r²SCAN on HSE06 geometries run on wurtzite gallium nitride (P63mc, No. 186), gallium vacancy complexed with a germanium dopant on a gallium site, charge -1, spin 1/2, about Cs symmetry, nucleus: Ga with 4 N at 1.92 to 1.98 Å, 1.92 Å from the atom with the most spin, mean of 2 alike (remark: the isotropic part lacks core polarization; in a test radical the isotropic part was over 25% off the all-electron value) finished: isotropic ⁶⁹Ga hyperfine coupling a = -95.4 MHz, axial ⁶⁹Ga hyperfine coupling b (A∥ = a + 2b) = 1.02 MHz
DD-PBE0 on HSE06 geometries run on β-Ga2O3 (C2/m), vacancy of Ga next to a vacancy of O, charge 0, spin 1/2, on the Ga site with 4 O at a mean 1.84 Å and the O site with 3 Ga at a mean 1.91 Å, about Cs symmetry, nucleus: Ga with 6 O at 1.96 to 2.03 Å, part of the defect, 3.67 Å from the atom with the most spin (remark: the isotropic part lacks core polarization) finished: isotropic ⁶⁹Ga hyperfine coupling a = -2.00 MHz, axial ⁶⁹Ga hyperfine coupling b (A∥ = a + 2b) = 0.39 MHz
PBEsol on HSE06 geometries run on cubic gallium arsenide, gallium vacancy, charge 0, spin 3/2, about C3v symmetry, nucleus: Ga with 4 As at 2.45 to 2.46 Å, 6.19 Å from the atom with the most spin, mean of 3 alike (remark: not a gapped ground state in this method; rough, as it's sensitive to the k-mesh; the isotropic part lacks core polarization) finished: isotropic ⁶⁹Ga hyperfine coupling a = 6.70 MHz, axial ⁶⁹Ga hyperfine coupling b (A∥ = a + 2b) = 1.05 MHz
HSE06 run on InGaZnO4 (P2/m), Cr on Ga's site, Ga and Zn ordered in rows, charge +2, spin 1/2, about Cs symmetry, nucleus: Ga with 5 O at 1.86 to 2.10 Å, 3.33 Å from the atom with the most spin, mean of 2 alike (remark: the isotropic part lacks core polarization) finished: isotropic ⁶⁹Ga hyperfine coupling a = 6.29 MHz, axial ⁶⁹Ga hyperfine coupling b (A∥ = a + 2b) = 0.42 MHz